Calculated properties

r²SCAN gives monoclinic AgCaMgSr in Pm, no. 6 (superlattice with 1/1 periodicity) an average distance d_avg from Sr to the 7 nearest atoms of 3.470 angstrom and an average distance d_avg from Ca to the 7 nearest atoms of 3.424 angstrom.